Simulation summary

## A15 Mo3Si [Pm-3n], -2% biaxial strain in the (110) plane
PBE results
energy difference ΔE with respect to the unstrained lattice: 17.12 meV per atom
average in-plane stress (tensile positive): -9.463 GPa